DFT results

compound & space group & system & theory & result \\
\hline
LuBiO$_{4}$ & P2$_{1}$/c & - & MACE-MPA-0 (machine-learned potential) & lowest optical phonon frequency at Γ (imaginary shown as negative) 45.93 cm-1 \\
Ge$_2$Zn$_2$STe$_3$ & P4/mmm & - & SevenNet-0 (machine-learned potential) & lowest optical phonon frequency at Γ (imaginary shown as negative) -170.0 cm-1 \\
La$_{3}$GeN & Pm$\bar{3}$m & - & PET-OMat-S (machine-learned potential) & lowest optical phonon frequency at Γ (imaginary shown as negative) 76.50 cm-1 \\
Ba$_{4}$AsS$_{3}$ & Pm$\bar{3}$m & - & PET-MAD-S 1.6 (machine-learned potential) & lowest optical phonon frequency at Γ (imaginary shown as negative) 63.60 cm-1 \\
B2NP & - & sheet & GFN1-xTB (tight binding) & lowest optical phonon frequency at Γ (imaginary shown as negative) 175.6 cm-1 \\
Zn$_{3}$Pb$_{2}$S$_{4}$Se & I$\bar{4}$m2 & - & SevenNet-l3i5+D3(BJ) (machine-learned potential) & lowest optical phonon frequency at Γ (imaginary shown as negative) -43.64 cm-1 \\
V$_{3}$NiGe$_{2}$Si$_{2}$ & Pmm2 & - & MACE-MPA-0 (machine-learned potential) & lowest optical phonon frequency at Γ (imaginary shown as negative) 72.99 cm-1 \\
ordered CdGa$_{1.5}$Al$_{0.5}$In & C2/m & - & HSE06 & lowest optical phonon frequency at Γ (imaginary shown as negative) 12.45 cm-1 \\
WRh & Pmma & - & PET-OMAD-S (machine-learned potential) & lowest optical phonon frequency at Γ (imaginary shown as negative) 51.65 cm-1 \\
NaBaAgHfS$_{4}$ & I$\bar{4}$ & - & r2SCAN & lowest optical phonon frequency at Γ (imaginary shown as negative) 16.05 cm-1 \\
Ti3Cu & Pm-3m & - & r2SCAN & lowest optical phonon frequency at Γ (imaginary shown as negative) 153.8 cm-1 \\
PuCl$_{3}$ & P6$_{3}$/mmc & - & PBEsol & lowest optical phonon frequency at Γ (imaginary shown as negative) 36.34 cm-1 \\
ordered HfGe$_{0.5}$Si$_{0.5}$O$_{4}$ & I$\bar{4}$ & - & SevenNet-0 (machine-learned potential) & lowest optical phonon frequency at Γ (imaginary shown as negative) 119.3 cm-1 \\
TiZnSn & P6$_{3}$/mmc & - & PBEsol & lowest optical phonon frequency at Γ (imaginary shown as negative) 57.46 cm-1 \\
MgGa$_{2}$SnN$_{4}$ & Pmm2 & - & PET-OMAD-S (machine-learned potential) & lowest optical phonon frequency at Γ (imaginary shown as negative) 127.6 cm-1 \\
Co$_{2}$AlGe & Fm$\bar{3}$m & - & PET-OMat-S (machine-learned potential) & lowest optical phonon frequency at Γ (imaginary shown as negative) 185.8 cm-1 \\
CsTaN$_{2}$O$_{8}$ & C2/m & - & PBEsol & lowest optical phonon frequency at Γ (imaginary shown as negative) -156.6 cm-1; strong-absorption onset (α = 10 μm⁻¹) 3.441 eV; reflectance (589 nm) 14.11 %; refractive index at 589 nm 2.203; imaginary refractive index (589 nm) 0.024; refractive index at 193 nm 1.952 \\
Co$_{2}$PdSi$_{2}$ & P4/mbm & - & MACE-MPA-0 (machine-learned potential) & lowest optical phonon frequency at Γ (imaginary shown as negative) 56.88 cm-1 \\
Cd$_{2}$SnO$_{4}$ & Fddd & - & SG4 & lowest optical phonon frequency at Γ (imaginary shown as negative) 51.14 cm-1 \\
Lu4PdPtN4 & Cmmm & - & PET-OMat-S (machine-learned potential) & lowest optical phonon frequency at Γ (imaginary shown as negative) 80.46 cm-1 \\
Pb$_{2}$TaNbO$_{7}$ & Amm2 & - & SevenNet-l3i5 (machine-learned potential) & lowest optical phonon frequency at Γ (imaginary shown as negative) -118.4 cm-1 \\
Ag$_{2}$CuAl$_{2}$ & I4/mmm & - & PBEsol & lowest optical phonon frequency at Γ (imaginary shown as negative) 90.32 cm-1 \\
C$_{16}$H$_{22}$O$_{8}$ & P$\bar{1}$ & - & r2SCAN+D3(BJ) & lowest optical phonon frequency at Γ (imaginary shown as negative) 51.38 cm-1 \\
Pb$_{2}$H$_{2}$Cl$_{4}$ & P2$_{1}$/c & - & rVV10 & lowest optical phonon frequency at Γ (imaginary shown as negative) 25.23 cm-1 \\